Simulation summary

crystal & space group & method & remark & surface formation energy [J m-2] \\
\hline
(100)-oriented O$_{23}$Rb$_6$Si$_{10}$ surface & #38 & DFT (r2SCAN) & may be polar & 1.1 \\